Calculated properties

Compound & System & Functional & Remark & Result \\
\hline
a-SiOxNy (N/(N+O) = 0.23) & - & r2SCAN+rVV10 & a learned potential made the glass; the cells have voids & harmonic heat capacity (100 K) 0.226 J/(g K); harmonic heat capacity (150 K) 0.378 J/(g K); harmonic heat capacity (200 K) 0.510 J/(g K); harmonic heat capacity (250 K) 0.623 J/(g K); harmonic heat capacity (300 K) 0.719 J/(g K); harmonic heat capacity (400 K) 0.866 J/(g K) \\
a-O0.6Al0.4 & Ce substitutional on Al (Ce_Al), mean over sites & r2SCAN & the same calculation in HSE06 failed its lab check; a learned potential made the glass & transition level above valence band (+1/0) 2.02 eV; transition level above valence band (0/-1) 4.56 eV \\
a-Hf0.38Si0.32Y0.3OxNy (N/(N+O) = 0.24) & - & r2SCAN with HSE06's shift & a learned potential made the glass & theoretical Tauc gap 4.317 eV; refractive index at 633 nm 2.032 \\
a-Ge26Te74 & - & r2SCAN+rVV10 & a learned potential made the glass & density 5.41 g/cm³ \\